{"compound": "rhombohedral Pb2CdAs2", "space_group": "R-3m", "method": "r2SCAN+rVV10", "bulk modulus [GPa]": 46}
{"compound": "orthorhombic Zr3SiO", "space_group": "Cmcm", "method": "r2SCAN meta-GGA", "bulk modulus [GPa]": 162}
{"compound": "orthorhombic Mo2BC", "space_group": "Cmcm", "method": "r2SCAN meta-GGA", "bulk modulus [GPa]": 333}
{"compound": "SrRh6Si4", "space_group": "P-6m2", "method": "r2SCAN meta-GGA", "bulk modulus [GPa]": 199}
{"compound": "α-Cr2BaO7", "method": "r2SCAN+U", "bulk modulus [GPa]": 29}
{"compound": "tetragonal TiYSi", "space_group": "P4/nmm", "method": "r2SCAN meta-GGA", "bulk modulus [GPa]": 93}
{"compound": "monoclinic Y5Te7", "space_group": "C2/m", "method": "r2SCAN+rVV10", "bulk modulus [GPa]": 55}
{"compound": "CaTi3Bi4", "space_group": "Fmmm", "method": "r2SCAN meta-GGA", "bulk modulus [GPa]": 61}